Q: What does HSEsol give for InN₃ScY (P3m1) (+2.4% shear strain between [11-20] and [0001])?
A: The calculated smallest direct gap is 3.122 eV.

Task: estimate the HSE06@PBE result for BaHfMgO₆Zr (Pmmm).
Answer: calculated smallest direct gap 3.611 eV